DFT results

When La2AgIn3 (#156) (at p = 4.5 GPa) is calculated with WC, the mean density of states in a window of roughly ±0.2 eV centred on EF is 0.268 states/eV per atom.
When ZrNi3B (#221) is calculated with rSCAN, the average volume per atom is 12 Å^3/atom.
We ran MS-PBEl on discandium carbide (Sc2C) (#164) (+1% isotropic strain within the (0001) plane) and found that its average volume per atom is 19 Å^3/atom.
We ran PBEsol on In2Ga4AlP7 (#44) and found that its shear sound speed (polycrystalline) is 3.266 km/s, its Debye temperature from elastic constants is 388.4 K and its hole effective mass (harmonic mean over directions) is 0.246 m0.
We ran r2SCAN on KRbNa2Cd2Te4 (C222) and found that its average volume per atom is 35 Å^3/atom.
We ran PBEsol on Rb3OI (#221) and found that its calculated energy band gap is 0.5 eV.
When ordered Ba0.25Ca0.75O (#65) is calculated with HSE06, the E_f is -2.8 eV/atom.
We ran PBEsol on InGaN2 (P3m1) (at 6 GPa) (remark: without LO-TO splitting) and found that its highest phonon wavenumber at q = 0 (without LO–TO splitting) is 679 cm^-1.
When YLu3Al4 (#229) is calculated with r2SCAN-L, the E_f is -0.4 eV/atom.
When InGa4Al2As7 (#160) is calculated with r2SCAN, the E_f is -0.5 eV/atom.
When LaCuZn2Ge (#42) is calculated with GAM, the average volume per atom is 20 Å^3/atom.
When Co4NiAu (#123) is calculated with MACE-MPA-0 (machine-learned potential), the lowest q = 0 optical phonon frequency ν_opt (minus sign if imaginary) is 66.56 cm^-1.